Calculated properties

Hf10CuC8S4 (P2/m, No. 10) by r²SCAN => net moment 0.00 μB/atom
MgNb2Ir2Zn3 (I-42d, No. 122) by r²SCAN => net moment 0.00 μB/atom
CsLi2TlTiO4 (P1, No. 1) by r2SCAN+rVV10 => net moment 0.00 μB/atom
pyrochlore lanthanum hafnium oxide (Fd-3m, No. 227) by r²SCAN => net moment 0.00 μB/atom
Mg3InN (Pm-3m, No. 221) by r²SCAN => net moment 0.00 μB/atom
Ge6O11(TeO3) (P21) by r2SCAN+rVV10 => net moment 0.00 μB/atom
Co4SiP3 (Pm, No. 6) by r²SCAN (remark: the magnetic order is undecided) => net moment 0.05 μB/atom
monoclinic LaBiOS2 by r²SCAN => net moment 0.00 μB/atom
NaCl-type cadmium sulphide by r2SCANh => net moment 0.00 μB/atom
Co4PtGe (Amm2, No. 38) by r²SCAN => net moment 1.19 μB/atom
In8Ga7MoF32 (P-1, No. 2) by r²SCAN (remark: the magnetic order is undecided) => net moment 0.06 μB/atom
La2Ni2In (Cmmm, No. 65) by GGA-PBEsol => net moment 0.00 μB/atom
Ga3F8 (Cc, No. 9) by r²SCAN => net moment 0.00 μB/atom
Mg5Rh2Pd (Immm, No. 71) by r²SCAN => net moment 0.00 μB/atom
Ca3V2H4Si2O8 (I4_1/acd, No. 142) by r²SCAN (remark: the magnetic order is undecided) => net moment 0.00 μB/atom
ZrZnAl22As24 (P3m1) by r²SCAN => net moment 0.00 μB/atom
Ru3Ge4As3 (R-3m) by r²SCAN => net moment 0.00 μB/atom
NiCuZn2 (I4/mmm, No. 139) by r²SCAN => net moment 0.00 μB/atom
Lu12Zr10GeSiO42 (Cm, No. 8) by r²SCAN => net moment 0.00 μB/atom
AgCu2VO4 (C2/c) by r²SCAN => net moment 0.00 μB/atom
GeWO4 (Cmmm, No. 65) by r2SCAN+U => net moment 0.00 μB/atom
SrTi2Ta4N10 (Cm, No. 8) by r²SCAN => net moment 0.00 μB/atom
MgTa36Si17C18 (P-6m2, No. 187) by r²SCAN => net moment 0.00 μB/atom
Li31MnO8SeCl15 (P4mm, No. 99) by PBE0 (remark: the magnetic order is undecided) => net moment 0.09 μB/atom
InAl3P4 (I-42m, No. 121) by r²SCAN => net moment 0.00 μB/atom
Tc2CoRu (Cmcm, No. 63) by r²SCAN => net moment 0.00 μB/atom
ZnGe2F6 (Pmn2_1, No. 31) by r2SCAN+rVV10 => net moment 0.00 μB/atom
WReO6 (C2, No. 5) by r²SCAN => net moment 0.00 μB/atom
ScHf2Ti6N11 (Cm, No. 8) by r²SCAN => net moment 0.00 μB/atom
CsLi17Nb18O36 (P-3m1, No. 164) by r²SCAN => net moment 0.00 μB/atom
Zn13InAsS13 (R3, No. 146) by r2SCANh => net moment 0.00 μB/atom
Ba7Al2Bi (Cmc2_1, No. 36) by r²SCAN => net moment 0.00 μB/atom